Simulation summary

Formula	Symmetry	System	Method	Mean distance from N to 2 W neighbours (for the defect's N) [Å]	Net spin moment [μB]
2H-WSe2	P63/mmc	N on Se's site next to Re on W's site, 2H polytype, at the measured lattice, charge 0, Cs symmetry	r²SCAN	2.012	0